Computed values

Hf2TeSO10 in Pmc2_1
functional: DFT-PBE
remark: doubtful: the cell and its end members may not have kept one structure
energy of mixing from HfSO5 and HfTeO5 in the Pnma structure: 38.92 meV/atom